HF with trifluoroacetic acid, 175 °C, 3000 Pa / B3LYP-D3(BJ) saddle energies with OrbMol vibrations in Eyring rates (remark: the pressure is the additive's, beside 1,000 Pa of HF) / branching fraction of the additive-assisted channel in nitride etching: 0.99 / base-10 logarithm of the selectivity for nitride: 6.44